reaction Rh(C2H4)2(acac)(g) + 3/4 chd(g) → Rh(s) + 5/4 C6H6(g) + 2 C2H4(g) + 2 CO(g) + 11/4 H2(g), acac: acetylacetonate, chd: 1,3-cyclohexadiene by r2SCAN+rVV10//rev-vdW-DF2 (remark: this method missed its lab check, putting depositions too far uphill) => ZPE-uncorrected reaction energy (electronic energies only) 3.77 eV, reaction free energy at 200 °C with each gas at 1 bar -1.20 eV, reaction free energy at 300 °C with each gas at 1 bar -2.07 eV, reaction free energy at 400 °C with each gas at 1 bar -2.93 eV